First-principles data

Q: What does r2SCAN give for beryllia in P6_3mc, hexagonal (wurtzite phase, under uniaxial tensile stress in the [2-1-10] direction)?
A: The initial modulus of elasticity is 413 GPa.

Q: What does r2SCAN give for aluminum nitride in F-43m, cubic (tensile loading in the [110] direction, uniaxial stress state)?
A: The initial modulus of elasticity is 343 GPa.